Computed values

When orthorhombic Hf₄Mn (space group Ibam) (+1% biaxial strain parallel to (001), zero out-of-plane strain) is calculated with PBEsol (remark: doubtful), the magnetic moment is 0.1 Bohr magnetons per atom.

We ran PBEsol on tetragonal UFeGa₅ (space group P4/mmm) (+3% uniaxial strain parallel to [110]) (remark: doubtful) and found that its magnetic moment is 0.2 Bohr magnetons per atom.

When cubic MnZnGa₄O₈ (space group F4̄3m) (+2% biaxial strain parallel to (111), zero out-of-plane strain) is calculated with r2SCAN, the magnetic moment is 0.4 Bohr magnetons per atom.

We ran HSE06 on tetragonal MnIrCoAl (space group P4/nmm) (+1.6% uniaxial strain parallel to [001]) and found that its magnetic moment is 1.3 Bohr magnetons per atom.

When Ti2VSnSe8 (space group P3m1) (on the lattice of W2VSnSe8) is calculated with r2SCAN+rVV10, the magnetic moment is 0.1 Bohr magnetons per atom.

We ran r2SCAN on rhombohedral MgTi₄Ag₂Zn (space group R3̄m) and found that its magnetic moment is 0.4 Bohr magnetons per atom.

When rhombohedral GdLiS₂ (space group R3̄m) (with the lattice vectors of GdInS₂) is calculated with LDA, the magnetic moment is 1.8 Bohr magnetons per atom.

We ran N12 on Ba2MnZn2As2O2 (space group I4/mmm) (spins alternating (101) planes) and found that its magnetic moment is 0.0 Bohr magnetons per atom.

When MnCo2InN (space group P4/mmm) is calculated with mBEEF, the magnetic moment is 1.0 Bohr magnetons per atom.

We ran r2SCAN on TiMnCo6 (space group P4/mmm) (remark: doubtful) and found that its magnetic moment is 1.4 Bohr magnetons per atom.

When CaCu3O4 (space group Cmmm) is calculated with r2SCAN+D3(BJ), the magnetic moment is 0.1 Bohr magnetons per atom.

When CrPt12Zn3 (space group P4/mmm) is calculated with PBEsol, the magnetic moment is 0.1 Bohr magnetons per atom.

We ran HISS on monoclinic FeCo₃Pt (space group P2₁/m) (+1.5% biaxial strain parallel to (001)) (remark: doubtful: the cells may be in different spin or electronic states, so their differences needn't come from the stated change) and found that its magnetic moment is 1.9 Bohr magnetons per atom.

We ran LDA (VWN) on cubic Ta₃Ni (space group Pm3̄n) (with the lattice vectors of Ta₃Ru) and found that its magnetic moment is 0.0 Bohr magnetons per atom.

When trigonal MgLaFe₂Sb₂ (space group P3̄m1) is calculated with WC, the magnetic moment is 0.6 Bohr magnetons per atom.

We ran mBEEF on BaMn2NP (space group Cmcm) (remark: not the ground state; doubtful: the result may owe much to the strain of another method's geometry) and found that its magnetic moment is 1.1 Bohr magnetons per atom.

We ran HSE06 on corundum-type vanadium sesquioxide (at 6 gigapascals) and found that its magnetic moment is 0.8 Bohr magnetons per atom.

When B20 CrGe (space group P213) (+0.75% uniaxial strain along [111]) is calculated with N12, the magnetic moment is 0.3 Bohr magnetons per atom.

We ran PBEsol on trigonal LaRh₂O₆ (space group P3̄1m) (+2.4% biaxial strain parallel to (101̄0)) and found that its magnetic moment is 0.3 Bohr magnetons per atom.

When rhombohedral MgLa₂VO₆ (space group R3̄) is calculated with HSE06, the magnetic moment is 0.1 Bohr magnetons per atom.

We ran optB86b-vdW on USn (space group Pm-3m) and found that its magnetic moment is 1.6 Bohr magnetons per atom.

When Ta3Nb2CrC6 (space group P3m1) (-4.5% uniaxial strain along [1-100]) is calculated with PBEsol, the magnetic moment is 0.1 Bohr magnetons per atom.

We ran PBEsol on orthorhombic MnFe₄Pt₃Pd₄ (space group Pmmm) (+1.5% [100]/[010] shear strain) (remark: not the ground state) and found that its magnetic moment is 1.5 Bohr magnetons per atom.

We ran rev-vdW-DF2 on MoZrVS6 (space group P3m1) and found that its magnetic moment is 0.1 Bohr magnetons per atom.

When copper aluminate spinel (+1% uniaxial strain parallel to [001]) is calculated with TPSS, the magnetic moment is 0.1 Bohr magnetons per atom.

We ran PBEsol on cubic RhPtNiGa (space group F4̄3m) and found that its magnetic moment is 0.2 Bohr magnetons per atom.

When orthorhombic NbPtCo₂ (space group Amm2) is calculated with PBEsol, the magnetic moment is 0.2 Bohr magnetons per atom.

We ran LDA on Co3Pt5 (space group P4/mmm) and found that its magnetic moment is 0.9 Bohr magnetons per atom.

When trigonal diiron silicide (space group P3̄m1) is calculated with LDA, the magnetic moment is 0.6 Bohr magnetons per atom.

When Fe2CoPd3 (space group P2/m) is calculated with r2SCAN, the magnetic moment is 1.6 Bohr magnetons per atom.

When orthorhombic Ba₄NiAgO₈ (space group Cmmm) (-2% uniaxial strain parallel to [100]) is calculated with r2SCAN, the magnetic moment is 0.0 Bohr magnetons per atom.

When tetragonal La₂MnIr₃As₄ (space group P4̄m2) is calculated with PBEsol, the magnetic moment is 0.3 Bohr magnetons per atom.